compound & space group & case & theory & remark & result \\
\hline
CaLa$_3$Se$_4$ & Pm$\bar{3}$m, #221 & neutral $\mathrm{Ca_{Se}}$ (next to 6 La), 32-site supercell, all Δμ = 0 relative to the elemental phases & HSE06 & doubtful: it includes the strain energy of another functional's geometry & defect formation energy 7.40 eV \\
Ti4MnCu & P4/mmm & - & r²SCAN & doubtful: a missing or small moment may come from starting with too little spin, or none & density of states within about 0.4 eV of the Fermi level 1.260 states/eV per atom \\